DFT results

C12H11FeNO5S (P-1) by r²SCAN+rVV10 shifted to the HSE06 gap => index of refraction at 33° to the b-axis for a wavelength of 589 nm 1.82, refractive index at 589 nm in a direction 19° from the a axis 1.91, index of refraction at 589 nm for light polarized 24° from the c-axis 1.98
Ni2CoGa (I4/mmm) by r2SCAN meta-GGA => formation energy -0.2 eV/atom
Li₃NiOF₃ (P4/mmm) by r²SCAN+U => cell volume per atom 8 Å3/atom
Na₂Ag₃Cl₈ (C2/m) by r²SCAN+rVV10 => formation energy -1.0 eV/atom
MnPt₆Cu (P4/mmm) by r²SCAN+SOC => magneto-crystalline anisotropy energy density K_MCA -2.68 MJ/m³, MAE -2.0 meV per magnetic atom
Fe3PdP8 (P2/m) by r2SCAN meta-GGA => net magnetic moment μ 0.1 Bohr magnetons per atom
La2Pd2Cu3 (C2/m) by r2SCAN meta-GGA => C46 4.6 GPa
Y2AgCuO4 (P-6m2) by r2SCAN meta-GGA => first-neighbor distance r(Cu–O) 1.81 Å, first-neighbor distance r(Ag–O) 2.06 Å, first-neighbor distance r(Y–O) 2.28 Å
MgGeO3 (Pbca) by r²SCAN shifted to the HSE06 gap => direct absorption onset at α = 1 μm⁻¹ 5.20 eV, computed energy difference ΔE (absorption onset minus band gap) 0.21 eV, direct absorption onset at α = 10 μm⁻¹ 6.09 eV, optical absorption coefficient for vertical transitions at a wavelength of 589 nm 0.00 per μm, limiting efficiency of a 0.5-micrometre-thick solar cell based on the direct absorption spectrum 0.0 %
BaCa2Pt9 (R-3m) by r2SCAN meta-GGA => distance between nearest platinum atoms 2.67 Å, first-neighbor distance r(Ca–Pt) 3.12 Å, first-neighbor distance r(Ba–Pt) 3.16 Å
CaLa₅Te₈ (I-4) by r²SCAN+rVV10 => occupied Te 5p band center relative to the Fermi level -3.80 eV
Rh₂AlSi (Cmcm) by r2SCAN meta-GGA => ωp 4.92 eV, rms Fermi velocity ⟨v_F²⟩^(1/2) 6.34 ×10⁵ m/s, λ × ρ0 13.9 ×10⁻¹⁶ Ω m², lowest Drude plasma frequency 3.64 eV, max. plasma freq. 5.81 eV, product of bulk resistivity and mean free path (ρ0λ) along the optimal axis 10.2 ×10⁻¹⁶ Ω m²
ScHfFeCu (P4mm) by r2SCAN meta-GGA => mean Bader atomic volume of scandium 11.4 Å³, mean Bader atomic volume of hafnium 14.8 Å³, mean Bader atomic volume of iron 19.3 Å³, mean Bader atomic volume of copper 20.0 Å³
KTl2NdI6 (R3) by r²SCAN+rVV10 => density of states effective mass for electrons 5.3 mₑ, effective density of states in the conduction band at 300 K 3.1e+20 cm^-3, energy separation between the two lowest conduction bands 0.00 eV, hole effective mass 1.4 mₑ, valence-band density-of-states effective mass 1.3 mₑ, effective density of states in the valence band at 300 K 3.7e+19 cm^-3
LaCu₄Ag₈ (I4/mmm) by r2SCAN meta-GGA => mean Bader atomic volume of lanthanum 21.5 Å³, mean Bader atomic volume of copper 13.4 Å³, mean Bader atomic volume of silver 18.2 Å³
Cs2NbCl2F4 (C2/m) by r²SCAN+rVV10 => effective density of states in the valence band at 300 K 8.6e+20 cm^-3
CoGaRhO₄ (P4₁22) by r²SCAN+U shifted to the HSE06 gap => direct absorption onset at α = 1 μm⁻¹ 3.68 eV, computed energy difference ΔE (absorption onset minus band gap) 0.17 eV, direct absorption onset at α = 10 μm⁻¹ 4.05 eV, optical absorption coefficient for vertical transitions at a wavelength of 589 nm 0.00 per μm, limiting efficiency of a 0.5-micrometre-thick solar cell based on the direct absorption spectrum 0.6 %
HfSnF₆ (P2/c) by r²SCAN+rVV10 => first-neighbor distance r(Hf–F) 2.03 Å, first-neighbor distance r(Sn–F) 2.18 Å
CaAgSi₂ (Pnma) by r2SCAN meta-GGA => average imaginary part of the interband relative permittivity (800–2500 nm) 18
C₁₀H₁₀N₂O₂S (Cc) by r²SCAN+rVV10 => C11 11.1 GPa, C12 10.4 GPa, C13 10.8 GPa, C22 12.9 GPa, C23 9.8 GPa, C33 31.3 GPa
Y₅Pd₂Te₂ (Cmce) by r²SCAN+rVV10 => first-neighbor distance r(Y–Pd) 2.96 Å, first-neighbor distance r(Y–Te) 3.18 Å
HoTl3 (Pm-3m) by r2SCAN meta-GGA => total DOS at the Fermi energy calculated with SOC 0.54 per eV per atom
Fr₂Ag₂TiSe₄ (C222) by r²SCAN+rVV10 => electric field gradient Vzz at Fr -13.3 ×10²¹ V/m², asymmetry parameter of the electric field gradient at Fr 0.45, electric field gradient Vzz at Ti -1.26 ×10²¹ V/m², asymmetry parameter of the electric field gradient at Ti 0.12, magnitude of CQ(Ti) 7.50 MHz, maximum titanium nuclear quadrupole resonance (NQR) frequency 1.60 MHz
RbSF5 (Pnma) by r²SCAN shifted to the HSE06 gap => a-axis refractive index at 589 nm 1.43, refractive index along the b axis at 589 nm 1.55, index of refraction along c at a wavelength of 589 nm 1.54
Sr₂BiAlS₅ (Cmc2₁) by r2SCAN meta-GGA => B0 48 GPa
CsNaThO₃ (P2₁/m) by r2SCAN meta-GGA => Bader partial charge averaged over Cs sites 0.81 e, Bader partial charge averaged over Na sites 0.85 e, Bader partial charge averaged over Th sites 2.64 e, Bader partial charge averaged over O sites -1.43 e
Ca₃Fe₂O₅Cl₂ (I4/mmm) by r²SCAN+U+rVV10 => G 45.0 GPa, elastic modulus 115 GPa, transverse contraction ratio 0.28, density 3.73 g/cm³, bulk modulus (K) 75.0 GPa, AU 1.3
Cs₂HgS₂ (Pbam) by r²SCAN+rVV10 shifted to the HSE06 gap => long-wavelength refractive index 2.00, optical dielectric constant 4.00, RI at 589 nm 2.09, birefringence in the long-wavelength limit 0.375, optical anisotropy Δn (589 nm) 0.455, constringence 15
TaS3 (P21/m) by r²SCAN+rVV10 => C11 204 GPa, C12 28.5 GPa, C13 17.1 GPa, C22 225 GPa, C23 23.3 GPa, C33 71.4 GPa
LaZrIn₂ (P4/mmm) by r2SCAN meta-GGA => magnitude of CQ(Zr) 20.1 MHz, maximum zirconium nuclear quadrupole resonance (NQR) frequency 6.02 MHz, electric field gradient Vzz at In -12.7 ×10²¹ V/m², asymmetry parameter of the electric field gradient at In 0.00, magnitude of CQ(In) 238 MHz, maximum indium nuclear quadrupole resonance (NQR) frequency 39.6 MHz
MgZrCoNi (F-43m) by r2SCAN meta-GGA => Bader partial charge averaged over Mg sites 1.56 e, Bader partial charge averaged over Zr sites 1.35 e, Bader partial charge averaged over Co sites -1.33 e, Bader partial charge averaged over Ni sites -1.58 e
Sc₆GeSe₅ (C2/m) by r2SCAN meta-GGA => C46 20.0 GPa